We ran r2SCAN meta-GGA on NaTiVS4 (space group Cm) and found that its average Bader volume per Na atom is 9.9 Å^3, its average Bader volume per Ti atom is 8.8 Å^3, its average Bader volume per V atom is 9.4 Å^3 and its average Bader volume per S atom is 27.9 Å^3.

We ran r²SCAN+rVV10 on Hg<sub>3</sub>HfO<sub>2</sub>F<sub>6</sub> (space group #166) and found that its average Bader volume per Hg atom is 19.3 Å^3, its average Bader volume per Hf atom is 9.5 Å^3, its average Bader volume per O atom is 13.9 Å^3 and its average Bader volume per F atom is 13.6 Å^3.

We ran r²SCAN+rVV10 on C<sub>14</sub>H<sub>16</sub>N<sub>2</sub>O<sub>5</sub>S (space group #2) and found that its average Bader volume per C atom is 9.2 Å^3, its average Bader volume per H atom is 6.0 Å^3, its average Bader volume per O atom is 15.2 Å^3, its average Bader volume per N atom is 14.5 Å^3 and its average Bader volume per S atom is 23.5 Å^3.

We ran r2SCAN meta-GGA on Ti<sub>5</sub>WGa<sub>4</sub> (space group #123) and found that its average Bader volume per Ti atom is 11.4 Å^3, its average Bader volume per W atom is 22.7 Å^3 and its average Bader volume per Ga atom is 19.4 Å^3.

When Li<sub>6</sub>BeZrF<sub>12</sub> (space group #141) is calculated with r2SCAN meta-GGA, the average Bader volume per Li atom is 3.0 Å^3, the average Bader volume per Be atom is 1.3 Å^3, the average Bader volume per Zr atom is 9.3 Å^3 and the average Bader volume per F atom is 14.0 Å^3.

We ran r²SCAN+rVV10 on SrSnSe2 (space group Pmn21) and found that its average Bader volume per Sr atom is 19.3 Å^3, its average Bader volume per Sn atom is 25.2 Å^3 and its average Bader volume per Se atom is 36.0 Å^3.

When Y<sub>3</sub>HfSb<sub>5</sub> (space group #193) is calculated with r²SCAN+rVV10, the average Bader volume per Y atom is 16.6 Å^3, the average Bader volume per Hf atom is 15.8 Å^3 and the average Bader volume per Sb atom is 33.2 Å^3.

We ran r²SCAN+rVV10 on Ca₄BiAsBr₂ (space group #10) and found that its average Bader volume per Ca atom is 15.3 Å^3, its average Bader volume per Bi atom is 51.4 Å^3, its average Bader volume per As atom is 44.1 Å^3 and its average Bader volume per Br atom is 41.8 Å^3.

We ran r2SCAN meta-GGA on Zr2RhAs (space group P21/m) and found that its average Bader volume per Zr atom is 14.6 Å^3, its average Bader volume per Rh atom is 23.3 Å^3 and its average Bader volume per As atom is 22.9 Å^3.

We ran r2SCAN meta-GGA on Y<sub>2</sub>CuGa (space group #11) and found that its average Bader volume per Y atom is 17.8 Å^3, its average Bader volume per Cu atom is 25.6 Å^3 and its average Bader volume per Ga atom is 30.1 Å^3.

We ran r2SCAN meta-GGA on MoFe14Al (space group Cmmm) and found that its average Bader volume per Mo atom is 14.8 Å^3, its average Bader volume per Fe atom is 12.2 Å^3 and its average Bader volume per Al atom is 7.7 Å^3.

When Sr2AcPaSb4 (space group P2/m) is calculated with r²SCAN+rVV10, the average Bader volume per Sr atom is 21.3 Å^3, the average Bader volume per Ac atom is 27.5 Å^3, the average Bader volume per Pa atom is 24.5 Å^3 and the average Bader volume per Sb atom is 47.6 Å^3.